| compound | symmetry | theory | mean atomic volume [Å³ per atom] |
|---|---|---|---|
| GaBN2 | Pm | r²SCAN | 10.2 |